DFT results

a shorted capacitor of polar (Pca21) Hf0.5Zr0.5O2 (111) between Ru(0001) electrodes, 6 cation planes thick, ordered alloy, hcp Ru strained to fit the film, abrupt single-domain model, polarization counted from cubic fluorite, with 1/2 F added for each outermost cation at its top interface, polarized away from the top interface, at the interface that the polarization points toward
functional: r²SCAN+rVV10
remark: not checked against measurements
areal density of contacts from the film's Hf to the electrode's Ru: 13.3 per nm²
shortest length of contacts from the film's Hf to the electrode's Ru: 2.97 Å
mean length of contacts from the film's Hf to the electrode's Ru: 3.29 Å